Task: estimate the DFT-LDA result for Pt5PdTe6S6 (space group Cm) (remark: doubtful: it includes the strain energy of another functional's geometry).
Answer: mixing energy relative to Pt5PdS12 and Pt5PdTe12 in the C2/m structure 59.14 meV atom⁻¹

Task: estimate the rev-vdW-DF2 result for Pt5PdTe4S8 (space group P1).
Answer: mixing energy relative to Pt5PdS12 and Pt5PdTe12 in the C2/m structure 38.38 meV atom⁻¹